Simulation summary

r²SCAN predicts that KIrSe2 [R3m] has a hole effective mass mh* harmonically averaged over directions of 0.970 mₑ. optB86b-vdW gives Au4AgMg2 [I4/mmm, No. 139] a volume of 19 A^3/atom. PBEsol gives AlGa2NP2 [I-4m2, No. 119] ([001] axis strained uniaxially by -1.5%) a softest optical mode frequency at q = 0 (negative if unstable) of 104.9 1/cm, a κl,avg (300 K) of 23.28 W/(m K), a κL perpendicular to c at room temperature of 25.91 W/(m K) and a mean κ_lat of the monoisotopic crystal at room temperature of 23.70 W/(m K). r²SCAN predicts that RhMnCaP2 [I-4m2, No. 119] ([100] axis strained uniaxially by +0.5%) has a density of electronic states g(E) within roughly 0.2 eV on either side of the Fermi level of 0.369 states/eV per atom, a strain energy of 0.283 meV atom⁻¹ and an applied uniaxial stress (σ > 0 for tension) of 1.195 GPa.